DFT-HSE06 predicts that tungsten at the yttrium position (W_Y) in YAG (Al₅O₁₂Y₃) (Ia-3d) (remark: the carriers may be the host's own; a charge may not be stable) has a lowest stable charge state of -1 e.

DD-RSH-CAM predicts that interstitial Au in alpha-Si3N4 (P31c) (remark: a lower state may be missing; a further charge may be stable; the carriers may be the host's own; a charge may not be stable; this method missed its lab check) has a lowest stable charge state of -5 e.